Computed values

| Formula | Space group | Case | Method | Work function [eV] | observed |
|---|---|---|---|---|---|
| AlIr$_4$Si$_3$Sr$_2$(100) surface | P$\bar{4}$m2, tetragonal | SrIr$_2$AlSi-terminated, with SrIr$_2$Si$_2$ beneath | r²SCAN | 3.71 | - |
| Bi$_2$Cu$_2$O$_4$Se$_2$Y(001) surface | I4/mmm, tetragonal | Se-terminated, with 2 Cu beneath | r²SCAN | 5.86 | - |
| Sr3In11 | Immm | (011) surface, ending in In over In and Sr | r²SCAN | 4.01 | - |
| CoFeIn$_2$La$_6$(001) surface | I4mm, tetragonal | Fe-terminated, with La$_4$Co beneath | r²SCAN | 3.10 | - |
| WBe22 | Fd-3m | (110) surface, ending in half a plane of Be over 5 Be | r²SCAN | 4.41 | - |
| Au$_2$CaLa$_3$(011) surface | Pmc2$_1$, orthorhombic | La-terminated, with La, Au and La beneath | r²SCAN | 2.67 | - |
| GaSi$_3$Sr$_2$(001) surface | Pmm2, orthorhombic | Ga-terminated, with Si beneath | r²SCAN | 5.11 | - |
| ZrAl3-type InPd$_3$(001) surface | - | terminated by 2 Pd, with PdIn beneath | r²SCAN | 4.88 | - |
| Ba$_3$GaO(010) surface | Pnma, orthorhombic | Ba-terminated, with O beneath | r2SCAN+rVV10 | 2.38 | - |
| filled skutterudite As$_{12}$LaRu$_4$(110) surface | - | terminated by a half layer of As, with Ru$_2$As$_2$ beneath | r²SCAN | 4.79 | - |
| C$_4$HfTi$_3$(210) surface | Pm$\bar{3}$m, cubic | Ti$_2$C$_2$-terminated, with HfTiC$_2$ beneath | r²SCAN | 4.09 | - |
| barium iridate (BaIrO$_3$) | C2/c, monoclinic | (010) surface, terminated by a half layer of Ba$_2$Ir$_2$, with O beneath | r²SCAN | 3.55 | - |
| pyrochlore Lu2V2O7 | Fd-3m | (331) surface, ending in O over O, 2 Lu (out of Lu3VO4) and O | r²SCAN | 4.56 | - |
| scandium digermanide (ScGe$_2$) | Cmcm, orthorhombic | (010) surface, terminated by a half layer of Ge, with Sc beneath | r²SCAN | 4.89 | - |
| thiospinel CuS$_4$V$_2$(111) surface | - | terminated by a half layer of V, with Cu beneath | r²SCAN | 4.76 | - |
| chromium arsenide (CrAs) | P6$_3$/mmc, hexagonal | (10$\bar{1}$1) surface, As-terminated, with Cr beneath | r²SCAN | 5.08 | - |
| ScCu4In | F-43m | (111) surface, ending in 3 Cu over Sc | r²SCAN | 4.92 | - |
| N$_5$Nb$_4$(110) surface | I4/m, tetragonal | N-terminated, with Nb beneath | r²SCAN | 3.67 | - |
| HfZn$_6$Zr(10$\bar{1}$1) surface | P$\bar{6}$m2, hexagonal | ZrZn-terminated, with HfZn beneath | r²SCAN | 4.03 | - |
| Cu$_2$EuKTe$_4$(101) surface | P4mm, tetragonal | Te-terminated, with KEu beneath | r2SCAN+rVV10 | 3.79 | - |
| IrMgRhV(001) surface | P4mm, tetragonal | Ir-terminated, with V beneath | r²SCAN | 4.92 | - |
| C15 CaNi$_2$(110) surface | - | CaNi-terminated, with Ni beneath | r²SCAN | 2.98 | - |
| DyPd2Sn | Fm-3m, No. 225 | (111) surface plane, terminated by half a layer of Dy over Pd | r²SCAN | 2.73 | - |
| CaCu5-type Cu$_5$La(10$\bar{1}$1) surface | - | Cu-terminated, with LaCu$_2$ beneath | r²SCAN | 3.50 | - |
| CuGe$_2$Ti(112) surface | P4/nmm, tetragonal | Ge-terminated, with Ti$_2$Cu$_2$Ge$_2$ beneath | r²SCAN | 4.64 | - |
| B19′ CuZr(011) surface | - | Cu-terminated, with Zr beneath | r²SCAN | 4.45 | - |
| GaRu$_2$Sc$_8$(010) surface | Imm2, orthorhombic | Sc$_2$Ga-terminated, with Sc beneath | r²SCAN | 3.72 | - |
| InNTiZr(0001) surface | P$\bar{3}$m1, trigonal | Ti-terminated, with N beneath | r²SCAN | 4.85 | - |
| Mn$_2$RuV$_3$(100) surface | P4/mmm, tetragonal | terminated by a half layer of V, with Mn$_2$Ru beneath | r²SCAN | 3.57 | - |
| fluorite-type CoSi2 | Fm-3m | (111) surface, ending in Si over Co | r²SCAN | 5.24 | CoSi2 (Fm-3m): work function = 4.55 eV (polycrystal) |
| CuMg$_4$O$_5$(101) surface | I4/mmm, tetragonal | terminated by a half layer of Cu, with O beneath | r²SCAN | 4.98 | - |
| Al$_2$CMo$_3$(111) surface | P4$_1$32, cubic | terminated by 3 Al, with 3 Mo beneath | r²SCAN | 4.37 | - |